Computed values

formula  symmetry  method  result
SrPd3O4  Pm-3n  r2SCAN+rVV10  density 7.91 g/cm³; energy above competing phases -98 meV/atom; cohesive energy 4.68 eV/atom
Y5Zr3N8  R-3m  r²SCAN  energy of formation -1.97 eV per atom